First-principles data

At the MACE-MPA-0 (machine-learned potential) level, ordered CuIn0.5Ga0.5S2 [I-4, No. 82] shows a lowest optical phonon frequency at Γ (imaginary shown as negative) of 75.68 1/cm.
According to HSE06, MgPbSn2Te4 (magnesium lead tin telluride) [P2/m, No. 10] (remark: doubtful: so small a gap may close between the k-points) has a calculated bandgap energy of 0.09 eV.
According to PBEsol, intermetallic TaPt6Sn [P4/mmm, No. 123] (remark: without LO-TO splitting) has a highest Γ-point phonon frequency of 177 1/cm.
At the r2SCAN level, intermetallic NbRh2Al3 [P4/mmm, No. 123] (-2% (001) biaxial strain) shows an atomic volume of 14.1 Å³ per atom.
At the PBEsol level, Ag2TlBiCl6 (silver thallium bismuth chloride) [R3, No. 146] (+1% (0001) biaxial strain) (remark: without LO-TO splitting) shows a highest Γ-point phonon frequency of 249 1/cm.
According to MACE-MPA-0 (machine-learned potential), intermetallic VCrNi8 [P4/m, No. 83] has an elastic tensor component C44 of 131.7 GPa, a Poisson's ratio (Hill) of 0.303, a polycrystalline longitudinal sound velocity of 6.200 km/s, an aggregate shear-wave velocity VS of 3.297 km/s and a θD^el of 491.1 K.
At the r2SCAN level, intermetallic RuPtZnAl [F-43m, No. 216] shows an atomic volume of 13.6 Å³ per atom.
According to M06-2X, CdZn2S3 (cadmium zinc sulfide) [Imm2, No. 44] has a calculated bandgap energy of 5.42 eV.